compound; symmetry; method; density [g/cm³]; energy above competing phases [meV/atom]; cohesive energy [eV/atom]; measured
AgBr; P6_3/mmc; r2SCAN meta-GGA; 6.39; -50; 2.55; AgBr (Fm-3m): density = 6.47 g/cm³ (single crystal, 293 K), cohesive energy = 2.55 eV per atom
Cd2Au2I5Br; F222; DFT (PBE); 1.62; 22; 1.97; -